{"formula": "YVB₄", "sg": "Pbam", "xc": "r²SCAN", "net magnetic moment [μB/atom]": 0.00}
{"formula": "Sr₇Au₃", "sg": "P6₃mc", "xc": "r²SCAN, with independent particles", "film's extinction coefficient k at 365 nm": 1.33, "film's refractive index n at 365 nm": 0.56}
{"formula": "NaCd₃", "sg": "Fm-3m", "xc": "r²SCAN+rVV10", "volume [Å³/atom]": 21.5}
{"formula": "HfSiS", "sg": "P4/nmm", "xc": "optB86b-vdW", "net magnetic moment [μB/atom]": 0.00}